DFT results

Task: estimate the LDA result for ZrNbSiGe [Pmm2, orthorhombic].
Answer: largest Ge–ligand distance in the first coordination shell 3.326 Å

Q: What does PBEsol give for GaAl4As5 [R3m] (-0.5% biaxial strain in the (11-20) plane)?
A: The mean atomic volume is 22.7 Å^3/atom.

Q: What does PET-MAD-S 1.6 (machine-learned potential) give for Zr2Si3Ge5 [R3m, rhombohedral]?
A: The wavenumber of the lowest-lying optical phonon at the Brillouin zone centre (negative if imaginary) is -56.86 cm-1.

Q: What does optB88-vdW give for MoSSe [P-6m2, hexagonal]?
A: The mean atomic volume is 19.9 Å^3/atom.